Computed values

DD-RSH-CAM gives baddeleyite TiO₂ a theoretical smallest direct gap of 4.711 eV. In the lab, TiO2 (anatase, I41/amd) shows a smallest direct gap of 3.5 eV. DFT-PBEsol gives FePtNi (space group I4mm) (biaxially strained by +2.4% in the (110) plane) an electronic density of states near the Fermi level (within about 0.2 eV) of 0.794 states/eV per atom, a Fermi-surface average of vF of 4.097 10⁵ m/s, a degree of spin polarisation around EF of -46.25 %, a largest local magnetic moment (spin contribution) of 2.828 μ_B, a strain-induced change in total energy of 10.98 meV per atom and a ⟨σ∥⟩ (tension positive) of 5.573 GPa. SevenNet-0 (machine-learned potential) gives NaRbBi₂O₄ (space group C2) an atomic volume of 22.1 Å^3/atom. PET-MAD-S 1.6 (machine-learned potential) gives RbKPdBr₄ (space group Pmmm) (6 GPa) (remark: without LO-TO splitting) a highest-frequency Γ mode without LO–TO splitting of 266 1/cm. BEEF-vdW gives TiMoS₃Se (space group P3m1) (+2.25% [112̄0] uniaxial strain) an electronic density of states near the Fermi level (within about 0.2 eV) of 0.382 states/eV per atom, a strain-induced change in total energy of 4.070 meV per atom and a uniaxial tensile stress (negative in compression) of 2.874 GPa. revTPSS predicts that TiVRu₂ (space group P4/mmm) has an electronic density of states near the Fermi level (within about 0.4 eV) of 1.159 states/eV per atom. DFT-r2SCAN predicts that Cd₂Ge₂PAs₃ (space group C2) has a lowest q = 0 optical phonon frequency ν_opt (minus sign if imaginary) of 50.38 1/cm. DFT-PBEsol gives BaCaAg₂As₂ (space group P3̄m1) (ε_biax = +2% in the (112̄0) plane, all other strains zero) (remark: without LO-TO splitting) a highest-frequency Γ mode without LO–TO splitting of 187 1/cm. DFT (LDA) predicts that CaGa3 (space group Pm-3m) has an elastic modulus C44 of 42.39 GPa, a νH of 0.215, a polycrystalline P-wave velocity of 4.420 km/s, a transverse wave speed cT in a polycrystalline solid of 2.664 km/s and a Debye temperature from elastic constants of 330.9 K. DFT-PBEsol gives MoAlSb (space group I4mm) (remark: without LO-TO splitting) a highest-frequency Γ mode without LO–TO splitting of 336 1/cm. DFT-HSE06 predicts that Cd₄SnS₅ (space group I4/mmm) has an atomic volume of 21.1 Å^3/atom. DFT-PBEsol predicts that KNa₂SbS₂Se₂ (space group Fmm2) has an average ε∞ of 5.062 and a static refractive index n(0) averaged over directions of 2.250.